DFT results

At the r2SCAN level, carbon on the oxygen site in alpha-quartz silicon dioxide (q = +2) (remark: such values missed their lab check; the frozen core may make Si's shifts 10 to 20% too large) shows an initial-state Si 2p binding-energy shift from the perfect crystal (one atom 1.0 Å from the defect's centre) of 2.76 eV, an initial-state Si 2p binding-energy shift from the perfect crystal (one atom 2.7 Å from the defect's centre) of 1.82 eV, an initial-state Si 2p binding-energy shift from the perfect crystal (one atom 3.3 Å from the defect's centre) of 2.39 eV, an initial-state Si 2p binding-energy shift from the perfect crystal (one atom 3.4 Å from the defect's centre) of 1.69 eV, an initial-state Si 2p binding-energy shift from the perfect crystal (one atom 3.9 Å from the defect's centre) of 2.46 eV and an initial-state Si 2p binding-energy shift from the perfect crystal (one atom 4.0 Å from the defect's centre) of 2.49 eV.
At the r2SCAN level, a pair made of a substitutional germanium dopant and an interstitial nitrogen atom in c-elemental silicon (q = +1) (remark: such values missed their lab check; one k-point can split like atoms by about 0.3 eV; the frozen core may make Si's shifts 10 to 20% too large) shows an initial-state Si 2p binding-energy shift from the perfect crystal (mean over 2 atoms 4.3 Å from the defect's centre) of 0.38 eV, an initial-state Si 2p binding-energy shift from the perfect crystal (mean over 2 atoms 4.5 Å from the defect's centre) of 0.17 eV, an initial-state Si 2p binding-energy shift from the perfect crystal (mean over 2 atoms 4.8 Å from the defect's centre) of 0.13 eV and an initial-state Si 2p binding-energy shift from the perfect crystal (one atom 5.4 Å from the defect's centre) of 0.52 eV.
At the r2SCAN level, a carbon divacancy in 4H-carborundum (4H polytype, -2 charge state, C site with 4 Si neighbors at 1.89 Å) (remark: such values missed their lab check; the frozen core may make Si's shifts 10 to 20% too large) shows an initial-state Si 2p binding-energy shift from the perfect crystal (one atom 1.0 Å from the defect's centre) of -1.28 eV, an initial-state Si 2p binding-energy shift from the perfect crystal (one atom 2.2 Å from the defect's centre) of -0.38 eV, an initial-state Si 2p binding-energy shift from the perfect crystal (one atom 2.3 Å from the defect's centre, the lower in value of 2 sorts there) of -1.18 eV, an initial-state Si 2p binding-energy shift from the perfect crystal (one atom 2.3 Å from the defect's centre, the higher in value of 2 sorts there) of -0.85 eV, an initial-state Si 2p binding-energy shift from the perfect crystal (one atom 2.4 Å from the defect's centre) of -1.22 eV and an initial-state Si 2p binding-energy shift from the perfect crystal (one atom 3.2 Å from the defect's centre) of -1.14 eV.
At the r2SCAN level, rhenium on the silicon site in beta-trisilicon tetranitride (space group P6$_{3}$/m) (q = -1) (remark: such values missed their lab check; the frozen core may make Si's shifts 10 to 20% too large) shows an initial-state Si 2p binding-energy shift from the perfect crystal (one atom 2.8 Å from the defect's centre) of -0.55 eV, an initial-state Si 2p binding-energy shift from the perfect crystal (mean over 2 atoms 3.0 Å from the defect's centre, the lower in value of 2 sorts there) of -0.92 eV, an initial-state Si 2p binding-energy shift from the perfect crystal (mean over 2 atoms 3.0 Å from the defect's centre, the higher in value of 2 sorts there) of -0.83 eV, an initial-state Si 2p binding-energy shift from the perfect crystal (one atom 3.2 Å from the defect's centre) of -0.64 eV and an initial-state Si 2p binding-energy shift from the perfect crystal (one atom 3.4 Å from the defect's centre) of -0.75 eV.